{"formula": "Cs3Tl3CdBr8", "sg": "R-3m", "xc": "r2SCAN+rVV10 shifted to the HSE06 gap", "static refractive index n(0)": 1.83, "high-frequency relative permittivity": 3.34, "real refractive index (589 nm)": 1.88, "optical anisotropy Δn in the long-wavelength limit": 0.001, "birefringence Δn at 589 nm": 0.003, "Abbe number (νd)": 22}
{"formula": "IrCu2Zn2", "sg": "C2/c", "xc": "r2SCAN meta-GGA", "mean Ir Bader volume [Å^3]": 18.8, "mean Cu Bader volume [Å^3]": 11.6, "mean Zn Bader volume [Å^3]": 11.2}
{"formula": "MgPd9Sb2", "sg": "P4/mmm, #123", "xc": "r2SCAN meta-GGA", "atomic volume [A^3/atom]": 15.9}
{"formula": "PdInTaO6", "sg": "P42nm, #102", "xc": "r2SCAN meta-GGA", "DOS effective mass md* of the conduction band [m0]": 0.86, "electron effective density of states (Nc) at 300 K [cm⁻³]": 2e+19, "spacing of the two lowest CBs [eV]": 0.22, "effective mass of holes [m0]": 4.2, "m*_DOS,h [m0]": 5.7, "hole effective density of states (Nv) at 300 K [cm⁻³]": 3.4e+20}
{"formula": "Ca2Ir2AlSn3", "sg": "Cm, #8", "xc": "r2SCAN meta-GGA", "per-atom electron population of the occupied Ir(5d) states": 8.3, "band center ε_5d − EF of occupied Ir states [eV]": -2.65, "per-atom electron population of the occupied Al(3p) states": 2.3, "band center ε_3p − EF of occupied Al states [eV]": -3.13, "per-atom electron population of the occupied Sn(5s) states": 1.5, "band center ε_5s − EF of occupied Sn states [eV]": -7.71}
{"formula": "Pd8Ga2Sn", "sg": "Immm", "xc": "r2SCAN meta-GGA", "Drude plasma energy ħΩ_p [eV]": 5.27, "√⟨v_F²⟩ [×10⁵ m/s]": 7.28, "ρ·λ [×10⁻¹⁶ Ω m²]": 13.5, "lowest plasma frequency ωp [eV]": 5.00, "largest intraband plasma frequency [eV]": 5.70, "ρ × λ (best axis) [×10⁻¹⁶ Ω m²]": 11.4}
{"formula": "Ti2FeNiBi2", "sg": "I-42d, #122", "xc": "r2SCAN meta-GGA", "average Bader charge of Ti [e]": 1.27, "average Bader charge of Fe [e]": -0.71, "average Bader charge of Ni [e]": -0.84, "average Bader charge of Bi [e]": -0.50}
{"formula": "CaBi6O4(PO4)4", "sg": "P-1, #2", "xc": "r2SCAN shifted to the HSE06 gap + SOC", "refractive index at 589 nm in a direction 28° from the b axis": 2.08, "n (λ = 589 nm, E at 62° to a)": 2.13, "index of refraction at 589 nm for light polarized 25° from the c-axis": 2.14}
{"formula": "(NH4)2PuCl6", "sg": "Fm-3m, #225", "xc": "r2SCAN+rVV10", "per-atom electron population of the occupied Pu(5f) states": 5.0, "barycentre of the filled part of the Pu 5f band referenced to the valence band edge Ev [eV]": -0.90, "per-atom electron population of the occupied Cl(3p) states": 5.4, "barycentre of the filled part of the Cl 3p band referenced to the valence band edge Ev [eV]": -2.37}
{"formula": "NaBaPaO4", "sg": "Imma, #74", "xc": "r2SCAN shifted to the HSE06 gap", "refractive index for 589 nm light polarised parallel to the a-axis": 1.77, "refractive index n along [010] at λ = 589 nm": 1.88, "n (E ∥ c, λ = 589 nm)": 1.92}
{"formula": "LiUI4", "sg": "C2/m, #12", "xc": "r2SCAN+rVV10 shifted to the HSE06 gap", "computed absorption onset energy minus bandgap [eV]": 0.05, "energy at which direct absorption first reaches 10 per micrometre [eV]": 4.95, "α_direct at λ = 589 nm [per μm]": 0.86, "ideal solar conversion efficiency of a 0.5 micron thick PV cell without phonon-assisted absorption [%]": 18.9}
{"formula": "RbNaSO4", "sg": "P21/m, #11", "xc": "r2SCAN meta-GGA", "per-atom electron population of the occupied Rb(4p) states": 6.0, "barycentre of the filled part of the Rb 4p band referenced to the valence band edge Ev [eV]": -8.49, "per-atom electron population of the occupied S(3p) states": 1.2, "barycentre of the filled part of the S 3p band referenced to the valence band edge Ev [eV]": -5.76, "per-atom electron population of the occupied O(2p) states": 5.0, "barycentre of the filled part of the O 2p band referenced to the valence band edge Ev [eV]": -2.52}